Relaxed structures from a DFT study of Ga on Si's site next to interstitial H in SiGe (F-43m); an ordered alloy

They can include metastable forms, forms that only their symmetry keeps from distorting, and reference structures, such as a clean host or a free molecule. Many lattices were held, and may come from another functional. Learned potentials proposed many of the starting structures, and made any amorphous part.

A supercell with the defect (1 Ga, 108 Ge, 1 H and 107 Si atoms, charge -1, net moment 1 μB), relaxed in HSE06:
217
Lattice="-0.0001 0 -16.6403 16.6402 0 0.0001 0 -16.6402 0" pbc="T T T"
Ge 2.772 -13.866 -16.638
Ge -0.001 -11.091 -16.632
Ge 5.546 -11.092 -16.638
Ge 2.77 -8.319 -16.632
Ge 13.867 -8.32 -16.638
Ge -0.001 -5.547 -16.638
Si 1.384 -15.255 -15.255
Si 6.933 -15.254 -15.256
Si 12.494 -15.257 -15.268
Si 4.159 -12.479 -15.25
Si 9.72 -12.481 -15.265
Si 15.244 -12.482 -15.258
Si 6.935 -9.704 -15.255
Si 12.481 -9.709 -15.253
Si 4.162 -6.925 -15.258
Si 9.708 -6.936 -15.255
Si 15.256 -6.936 -15.251
Si 1.389 -4.161 -15.253
Si 6.937 -4.174 -15.268
Si 12.481 -4.161 -15.255
Si 4.161 -1.4 -15.265
Si 9.708 -1.388 -15.261
Si 15.256 -1.388 -15.255
Si 1.391 -9.711 -15.242
Ge 5.548 -13.868 -13.865
Ge 11.117 -13.87 -13.891
Ge 16.63 -13.863 -13.877
Ge 8.334 -11.096 -13.884
Ge 13.867 -11.094 -13.864
Ge 0.002 -8.322 -13.859
Ge 5.542 -8.31 -13.877
Ge 11.095 -8.323 -13.868
Ge 8.321 -5.551 -13.871
Ge 2.773 -5.547 -13.865
Ge 13.869 -5.549 -13.868
Ge 0.003 -2.775 -13.868
Ge 5.55 -2.798 -13.891
Ge 11.094 -2.774 -13.869
Ge 2.776 -0.014 -13.884
Ge 8.324 -0.003 -13.875
Ge 13.871 -0.001 -13.871
Ge 2.778 -11.098 -13.848
Si 4.139 -15.257 -12.499
Si 9.736 -15.262 -12.51
Si 15.254 -15.255 -12.482
Si 1.384 -12.503 -12.483
Si 6.936 -12.459 -12.499
Si 12.481 -12.482 -12.482
Si 4.182 -9.704 -12.483
Si 9.705 -9.708 -12.481
Si 15.259 -9.713 -12.474
Si 1.393 -6.939 -12.474
Si 6.935 -6.934 -12.482
Si 12.483 -6.937 -12.482
Si 4.162 -4.161 -12.482
Si 9.71 -4.168 -12.485
Si 15.257 -4.163 -12.482
Si 1.388 -1.385 -12.481
Si 6.942 -1.417 -12.511
Si 12.488 -1.39 -12.485
Ge 8.374 -13.845 -11.164
Ge 5.526 -0.054 -11.165
Ge 2.758 -13.895 -11.108
Ge 13.87 -13.867 -11.095
Ge 0.015 -11.096 -11.089
Ge 5.574 -11.078 -11.108
Ge 11.091 -11.096 -11.093
Ge 2.775 -8.335 -11.089
Ge 8.334 -8.308 -11.089
Ge 13.868 -8.323 -11.093
Ge 0.002 -5.548 -11.093
Ge 5.546 -5.55 -11.095
Ge 11.101 -5.548 -11.097
Ge 2.775 -2.77 -11.093
Ge 8.325 -2.784 -11.101
Ge 13.868 -2.781 -11.097
Ge 11.104 -0.005 -11.1
Ge 16.628 -0.014 -11.088
Si 7.173 -15.494 -9.954
Si 1.377 -15.259 -9.723
Si 12.485 -15.256 -9.711
Si 9.702 -12.48 -9.702
Si 15.257 -12.479 -9.706
Ga 4.093 -12.413 -9.749
Si 1.36 -9.68 -9.686
Si 6.938 -9.697 -9.723
Si 12.479 -9.709 -9.706
Si 4.159 -6.937 -9.706
Si 9.715 -6.925 -9.708
Si 15.242 -6.922 -9.706
Si 1.389 -4.159 -9.706
Si 6.936 -4.165 -9.711
Si 12.493 -4.173 -9.711
Si 4.16 -1.382 -9.703
Si 9.744 -1.424 -9.72
Si 15.245 -1.395 -9.708
H 6.301 -14.626 -8.97
Ge 2.775 -16.619 -8.323
Ge 0.008 -13.863 -8.32
Ge 11.095 -13.868 -8.325
Ge 8.299 -11.095 -8.323
Ge 13.868 -11.094 -8.32
Ge 2.728 -11.048 -8.298
Ge 5.543 -8.328 -8.32
Ge 11.09 -8.322 -8.319
Ge 16.616 -8.296 -8.32
Ge 2.773 -5.548 -8.32
Ge 8.32 -5.549 -8.32
Ge 13.865 -5.545 -8.318
Ge 0.002 -2.77 -8.319
Ge 5.548 -2.775 -8.325
Ge 11.118 -2.798 -8.322
Ge 8.386 -0.066 -8.32
Ge 13.869 0 -8.32
Ge 5.281 -13.601 -8.035
Si 9.706 -15.249 -6.936
Si 15.256 -15.249 -6.936
Si 1.372 -12.456 -6.924
Si 12.479 -12.48 -6.934
Si 4.135 -9.692 -6.924
Si 9.698 -9.712 -6.936
Si 15.249 -9.702 -6.93
Si 1.382 -6.929 -6.93
Si 6.929 -6.936 -6.936
Si 12.477 -6.933 -6.933
Si 4.159 -4.158 -6.934
Si 9.708 -4.161 -6.935
Si 15.253 -4.157 -6.933
Si 1.392 -1.378 -6.936
Si 6.929 -1.386 -6.936
Si 12.481 -1.388 -6.935
Si 4.111 -15.267 -6.846
Si 6.947 -12.431 -6.846
Ge 8.319 -2.771 -5.551
Ge 11.091 0.001 -5.551
Ge 16.639 -16.637 -5.545
Ge 2.726 -13.852 -5.509
Ge 8.33 -13.871 -5.527
Ge 13.866 -13.867 -5.547
Ge 11.089 -11.094 -5.548
Ge 16.622 -11.093 -5.531
Ge 5.532 -11.047 -5.509
Ge 2.773 -8.302 -5.532
Ge 8.317 -8.319 -5.545
Ge 13.862 -8.319 -5.544
Ge -0.002 -5.542 -5.545
Ge 5.547 -5.545 -5.547
Ge 11.091 -5.546 -5.547
Ge 2.774 -2.769 -5.548
Ge 13.866 -2.771 -5.547
Ge 5.551 -0.01 -5.527
Si 6.932 -15.253 -4.153
Si 12.478 -15.253 -4.163
Si 4.153 -12.473 -4.153
Si 9.712 -12.48 -4.152
Si 1.384 -9.704 -4.158
Si 12.476 -9.706 -4.159
Si 9.705 -6.934 -4.161
Si 15.252 -6.932 -4.159
Si 1.385 -4.156 -4.159
Si 6.933 -4.158 -4.163
Si 12.48 -4.159 -4.163
Si 4.16 -1.392 -4.152
Si 9.704 -1.384 -4.164
Si 15.254 -1.385 -4.161
Si 1.358 -15.249 -4.132
Si 15.24 -12.478 -4.149
Si 6.929 -9.678 -4.132
Si 4.158 -6.92 -4.149
Ge 2.77 -16.638 -2.772
Ge 5.542 -13.863 -2.77
Ge 11.096 -13.867 -2.77
Ge 16.62 -13.861 -2.753
Ge 2.768 -11.088 -2.763
Ge 8.318 -11.09 -2.772
Ge 13.859 -11.091 -2.768
Ge -0.002 -8.319 -2.771
Ge 5.541 -8.3 -2.753
Ge 11.09 -8.319 -2.773
Ge 2.77 -5.539 -2.768
Ge 8.319 -5.545 -2.776
Ge 13.865 -5.545 -2.773
Ge -0.001 -2.77 -2.773
Ge 5.547 -2.775 -2.77
Ge 11.093 -2.773 -2.777
Ge 8.32 0 -2.771
Ge 13.865 0.001 -2.776
Si 4.158 -15.252 -1.385
Si 9.707 -15.254 -1.385
Si 15.245 -15.255 -1.381
Si 1.382 -12.478 -1.379
Si 6.932 -12.478 -1.385
Si 12.479 -12.48 -1.386
Si 4.157 -9.702 -1.379
Si 9.706 -9.706 -1.387
Si 15.253 -9.706 -1.384
Si 1.386 -6.933 -1.384
Si 6.935 -6.925 -1.382
Si 12.48 -6.934 -1.387
Si 4.16 -4.159 -1.386
Si 9.708 -4.161 -1.39
Si 15.254 -4.16 -1.387
Si 1.386 -1.386 -1.387
Si 6.934 -1.387 -1.385
Si 12.481 -1.388 -1.39
Ge 8.321 -13.867 -0.001
Ge 13.864 -13.866 -0.005
Ge 11.097 -11.092 -0.005
Ge 8.32 -8.319 -0.002
Ge 5.546 -5.545 -0.006
Ge 11.093 -5.547 -0.001
Ge 2.773 -2.777 -0.005
Ge 8.322 -2.776 -0.004
Ge 13.867 -2.773 -0.001
Ge -0.001 0 -0.002
Ge 5.547 -0.001 -0.002
Ge 11.096 -0.002 -0.004
